Calculated properties

## Ni4MnCu3 [#139]
DFT (PBE) results
remark: doubtful
N(E) within ~0.4 eV of EF: 0.900 states/eV per atom
DOS spin polarization near EF: -18.83 %

## (010) InGaAl2P4 surface [#8], 6.0 Å thick film
DFT (PBE) results
ionization energy: 5.5 eV

## Si3C [#44], neutral vacancy on the Si sublattice (V_Si) (site 2 of 3), calculated in a cell of 40 atoms
DFT (PBEsol) results
N(E) within ~0.4 eV of EF: 0.121 states/eV per atom

## (10-10) TiPdGe surface [#189], 3.8 Å thick film
DFT (PBEsol) results
remark: doubtful: it includes the strain energy of another functional's geometry
γ_surf: 1.9 J m-2